Computed values

cubic PtYLiSi (space group F-43m) | rSCAN | calculated band gap: 1.10 eV
orthorhombic SiO2 (silicon(IV) oxide) (space group Ibam), -3.6% [100] uniaxial strain, lateral dimensions fixed | DD-RSH-CAM | calculated band gap: 10.83 eV [lab value: unstrained SiO2 (amorphous, fused silica): band gap = 9.0 eV (298 K)]
tetragonal CdBe4Te5 (space group I-4m2) | DFT-r2SCAN | calculated band gap: 2.17 eV
triclinic GaInTeS5 (space group P1) | DD-RSH-CAM+SOC | calculated band gap: 2.86 eV
tetragonal ReNCl4 (rhenium nitride tetrachloride) (space group I4) | DFT-r2SCAN | calculated band gap: 1.15 eV
orthorhombic InSc3N4 (space group Cmmm), +4.5% equibiaxial strain in (001), other strain components zero | DFT-HSE06 | calculated band gap: 1.73 eV
monoclinic SnTiZrS6 (space group Cm) | PBEsol+DMFT | calculated band gap: 0.81 eV
TiSi3C4 (space group Amm2) | DFT-HSE06 | calculated band gap: 2.39 eV
monoclinic HgCd2MgTe4 (space group Pm) | DFT-HSE06 | calculated band gap: 1.28 eV
cubic NiIrScMg (space group F-43m) | DFT-r2SCAN | calculated band gap: 0.00 eV
Cs2NaP (space group P63/mmc) | GW (G0W0 from PBE) | calculated band gap: 0.91 eV
tetragonal PdLaGeP (space group P4/nmm) | DFT-HSE06 | calculated band gap: 0.00 eV
tetragonal InNiAs (space group P4/nmm) | DFT-PBEsol | calculated band gap: 0.00 eV
monoclinic HgCdMg2Se4 (space group Pm), +1.5% biaxial strain parallel to (100) | GLLB-SC | calculated band gap: 1.88 eV
tetragonal Fe2Pb2OS2F2 (space group I4/mmm), -2% biaxial strain parallel to (001) | DFT-HSE06 (remark: doubtful) | calculated band gap: 1.47 eV
rhombohedral AlInSb2 (space group R3m), -1.5% biaxial strain parallel to (0001) | DFT-HSE06 | calculated band gap: 1.13 eV
monoclinic Pt2Sn2S6TeSe (space group Cm) | HSE06+D3(BJ) | calculated band gap: 0.83 eV
Ga2Se2Te (space group I41md), -4.5% biaxial strain in the (110) plane, other dimensions held | DFT-HSE06 | calculated band gap: 2.34 eV
hexagonal CaO (calcia) (space group P63mc) | DFT-HSE06 | calculated band gap: 4.81 eV [lab value: CaO (Fm-3m): band gap = 6.9 eV (direct, from optical data)]
hexagonal W3MoTe8 (space group P-6m2) | rVV10 | calculated band gap: 0.88 eV
monoclinic AlGaNAs (space group Cc), same cell size and shape as GaAlNP | GW (G0W0 from HSE06) | calculated band gap: 2.28 eV
monoclinic SnCd4GeO8 (space group C2/m) | DFT-HSE06 | calculated band gap: 1.83 eV
trigonal ZrAs2O6F2 (space group P-3m1), under 4 GPa | HSE06+D3 | calculated band gap: 5.70 eV
orthorhombic SnHgAg2S2Se2 (space group Fmm2) | DFT-HSE06 | calculated band gap: 0.61 eV
tetragonal Mg3HgS4 (space group P-4m2) | HSE06@PBE | calculated band gap: 2.86 eV
tetragonal Zn2AuMg3 (space group P4/mmm) | HSE12+SOC | calculated band gap: 0.00 eV
Ti4C2GeAl (space group P-6m2) | DFT-HSE06 | calculated band gap: 0.00 eV
trigonal CdSnS2 (space group P-3m1) | PBEsol0 | calculated band gap: 1.15 eV
orthorhombic V3ZrCN3 (space group Amm2) | rSCAN | calculated band gap: 0.00 eV
Ga6PAs4Sb (space group P3m1) | DFT (LDA) | calculated band gap: 0.00 eV
NiAs-type aluminium arsenide, +1% uniaxial deformation along [0001] | WC | calculated band gap: 0.00 eV [lab value: unstrained AlAs (cubic, F-43m): band gap = 2.16 eV (indirect)]
tetragonal PdMnTiHf (space group P4mm) | DFT-HSE06 | calculated band gap: 0.00 eV